Calculated properties

SOGGA gives CuAgCdGeS2Te2 [P1] an atomic volume of 24.4 Å³ per atom.
SevenNet-l3i5 (machine-learned potential) gives BeZnGe2Bi4 [I-4] an atomic volume of 30.8 Å³ per atom.